| Compound | Symmetry | System | Functional | Remark | Average volume per atom [Å^3/atom] |
|---|---|---|---|---|---|
| CdGaSbSe | R3m | - | vdW-DF2 | - | 32.7 |
| Zn6SSe2Te3 | Amm2, No. 38 | - | PET-MAD-S 1.6+D3(BJ) (machine-learned potential) | - | 24.5 |
| In5PAs4 | I4/mmm | - | r²SCAN | - | 22.5 |
| Mo3Al2C | P4132 | -1.5% biaxial strain in the (110) plane | r²SCAN | - | 13.2 |
| PtCu2Al3 | P-3m1, No. 164 | - | MACE-MPA-0 (machine-learned potential) | - | 13.6 |
| InAl7N2As6 | Pmm2 | - | PBEsol | - | 19.6 |
| MgRuIn | Amm2, No. 38 | biaxially strained by -3.6% in the (001) plane | PET-MAD-S 1.6 (machine-learned potential) | - | 16.3 |
| Fe7Pd9 | I4/mmm, No. 139 | biaxially strained by +1% in the (110) plane | MEAM (force field) | not the ground state; doubtful: it relaxed to a cell whose proportions differ from the given one's by over 8% | 14.0 |